Simulation summary

When electrons in TlScS2 (P63/mmc) is calculated with HSE06 + spin-orbit coupling, the Seebeck coefficient S at T = 900 K and doping concentration 1e+18 cm⁻³ is -749 μV K⁻¹, the Seebeck coefficient S at T = 900 K and doping concentration 1e+19 cm⁻³ is -563 μV K⁻¹, the Seebeck coefficient S at T = 900 K and doping concentration 1e+20 cm⁻³ is -365 μV K⁻¹ and the Seebeck coefficient S at T = 900 K and doping concentration 1e+21 cm⁻³ is -172 μV K⁻¹.
When electrons in akimotoite (MgSiO3) (R-3) is calculated with HSE06 + spin-orbit coupling, the Seebeck coefficient S at T = 900 K and doping concentration 1e+18 cm⁻³ is -518 μV K⁻¹, the Seebeck coefficient S at T = 900 K and doping concentration 1e+19 cm⁻³ is -322 μV K⁻¹ and the Seebeck coefficient S at T = 900 K and doping concentration 1e+20 cm⁻³ is -143 μV K⁻¹.
When holes in chalcopyrite AgGaS2 (I-42d) is calculated with r2SCAN + spin-orbit coupling, the Seebeck coefficient S at T = 900 K and doping concentration 1e+18 cm⁻³ is 775 μV K⁻¹, the Seebeck coefficient S at T = 900 K and doping concentration 1e+19 cm⁻³ is 577 μV K⁻¹, the Seebeck coefficient S at T = 900 K and doping concentration 1e+20 cm⁻³ is 380 μV K⁻¹ and the Seebeck coefficient S at T = 900 K and doping concentration 1e+21 cm⁻³ is 192 μV K⁻¹.
When holes in Mg₂ZnN₂ (C2/m, #12) is calculated with HSE06 + spin-orbit coupling, the Seebeck coefficient S at T = 900 K and doping concentration 1e+18 cm⁻³ is 828 μV K⁻¹, the Seebeck coefficient S at T = 900 K and doping concentration 1e+19 cm⁻³ is 629 μV K⁻¹, the Seebeck coefficient S at T = 900 K and doping concentration 1e+20 cm⁻³ is 431 μV K⁻¹ and the Seebeck coefficient S at T = 900 K and doping concentration 1e+21 cm⁻³ is 230 μV K⁻¹.